DFT results

BTaW(101) surface in P4/mbm, #127
functional: r²SCAN
surface formation energy: 3.52 J/m²

B4NbTi in P6/mmm, #191
functional: r²SCAN
ΔEf: -0.96 eV per atom